DFT results

[r2SCAN] SSn3 [Pmm2, no. 25], ε_biax = +3% in the (001) plane (remark: doubtful: the k-mesh, or the interpolation on it, may be too coarse): density of states within about 0.2 eV of the Fermi level = 0.361 states/eV per atom, mean Fermi velocity = 8.171 10⁵ m/s
[rVV10] TiSnTaS6 [P3m1], -0.5% uniaxial strain along [11-20]: density of states within about 0.2 eV of the Fermi level = 0.334 states/eV per atom, energy relative to the unstrained cell = 0.200 meV/atom, uniaxial stress, positive in tension = -0.635 GPa
[PBEsol] Ir2La2LiMgSi4 [C222, no. 21]: density of states within about 0.2 eV of the Fermi level = 0.584 states/eV per atom
[r2SCAN] AlCaMgTl2 [I-4m2, no. 119]: density of states within about 0.2 eV of the Fermi level = 0.236 states/eV per atom
[PBEsol] MoTa2W4 [R-3m, no. 166], under uniaxial strain of +2.4% in the [0001] direction: density of states within about 0.2 eV of the Fermi level = 0.371 states/eV per atom, energy relative to the unstrained cell = 7.595 meV/atom, uniaxial stress, positive in tension = 5.901 GPa
[PBEsol] AlB4Mn3 [Pmmm, no. 47]: density of states within about 0.2 eV of the Fermi level = 0.441 states/eV per atom, spin polarisation near the Fermi level = 17.64 %, largest spin moment on one atom = 1.620 μB, magnetocrystalline anisotropy (positive for an easy axis) = 0.018 meV/atom, magnetocrystalline anisotropy per volume (positive for an easy axis) = 0.353 MJ/m³, orbital moment of the most magnetic element = -0.005 μB
[HSE06] Zr2PdLi3Al2 [P3m1], on the lattice of Zr2PdCu3Al2: density of states within about 0.2 eV of the Fermi level = 0.489 states/eV per atom
[N12] Ni2Al3 [I4/mmm], +2.4% uniaxial strain along [100], other dimensions held: density of states within about 0.2 eV of the Fermi level = 0.257 states/eV per atom, energy relative to the unstrained cell = 4.908 meV/atom, uniaxial stress, positive in tension = 5.469 GPa
[HSE06] C2CrHf4N3 [I4mm, no. 107] (remark: not the ground state): density of states within about 0.2 eV of the Fermi level = 0.169 states/eV per atom, spin polarisation near the Fermi level = -3.94 %, largest spin moment on one atom = 2.617 μB
[HSE06] CLu2 [P-3m1, no. 164], cell parameters taken from Sc2C: density of states within about 0.2 eV of the Fermi level = 0.383 states/eV per atom, mean Fermi velocity = 3.192 10⁵ m/s
[HSE06] BiPbPd6 [P4/mmm, no. 123] (remark: doubtful): density of states within about 0.2 eV of the Fermi level = 0.312 states/eV per atom
[HISS] Ag2S3 [R-3m], at 5 GPa: density of states within about 0.2 eV of the Fermi level = 0.278 states/eV per atom